Computed values

Task: estimate the r2SCAN+rVV10, against HSE06's band edges result for a P_Te center in tetragonal MgCd₂ZnTe₄ in I-4, tetragonal.
Answer: defect's deepest level, from the nearer band edge 0.10 eV, defect's donor level, below the conduction-band bottom 2.04 eV and P's acceptor level above the valence-band top 0.10 eV